DFT results

Formula & Case & Method & Remark & Result \\
\hline
elementary step *Al(CH$_3$)$_3$Cl + *MoOCl$_3$ → *Al(CH$_3$)$_2$Cl + *MoO(CH$_3$)Cl$_3$ on the Mo(321) surface & - & rev-vdW-DF2 & this method puts whole depositions too far uphill & reaction energy relative to isolated adsorbed species, without coadsorbate interactions -0.32 eV \\
reaction Ni(dmap)2* → Ni(dmap)* + dmap* on Ni-terminated δ-Ni2Si(100) (axes b < a < c) & dmap: 1-dimethylamino-2-propoxide & r2SCAN+rVV10//rev-vdW-DF2 & this method puts whole depositions too far uphill & reaction energy relative to isolated adsorbed species, without coadsorbate interactions -1.67 eV \\
clean Si(001)-(2×1) surface with rebonded SB step edges & reaction SiH2Cl2(g) → SiHCl2* + H* (dissociative adsorption) at two neighbouring rebonded atoms at a step's foot (bare Si and bare Si), cell cross-section 4.73 nm² parallel to the surface & RPBE//r2SCAN+rVV10 & not checked against measurements; a structure isn't fully relaxed; its electronic state is in doubt; the steps were kept buckled, though a level form with spins is lower in some methods & E(product) − E(separated reactants) -1.65 eV \\
reaction CH$_3$N(C)CH$_3$* + O* → CH$_3$N(C)CH$_2$* + OH* on the Ru(0001) surface & - & rev-vdW-DF2 & not checked against measurements & reaction energy relative to isolated adsorbed species, without coadsorbate interactions 0.71 eV \\
*SiH$_2$F → *SiH$_2$ + *F over Rh(211) & - & optB88-vdW//rev-vdW-DF2 & not checked against measurements; a bond is so stretched that an adsorbate may be little more than its pieces & reaction energy relative to isolated adsorbed species, without coadsorbate interactions 0.55 eV \\
the reaction HCOOH* → HCO* + OH* on Co(0001) & - & RPBE//rev-vdW-DF2 & not checked against measurements & reaction energy relative to isolated adsorbed species, without coadsorbate interactions 0.14 eV \\
H atom transfer from adsorbed CHNH to the Si-terminated Mo$_3$Si(110) surface, leaving HCN* & - & RPBE//rev-vdW-DF2 & not checked against measurements & reaction energy relative to isolated adsorbed species, without coadsorbate interactions 0.53 eV \\
Cu$_2$O(100) with a bridging OH density of 5.6 nm⁻², as a model of the native oxide on Cu & reaction O-H* + hexyne → O-(hexyne·H)* (hexyne = 3-hexyne), cell footprint 1.43 nm² & HSE06-D3(BJ)//r2SCAN+rVV10 & not checked against measurements & adsorbed-product state energy with respect to the isolated reactants -1.50 eV \\